First-principles data

Formula, Case, Functional, Remark, ²⁵Mg quadrupolar coupling constant C_Q [MHz]
magnesium monoxide (MgO), "pair made of Mg-site Li and Mg-site Li, charge -1, spin 1/2, about C2v symmetry, nucleus: Mg with 6 O at 2.04 to 2.13 Å, 2.1 Å from the atom with the most spin, mean of 2 alike", r2SCAN on HSE06 geometries, "HSE06, which gave the structure, may spread the hole too far; the sign means little, as η is near 1", 0.70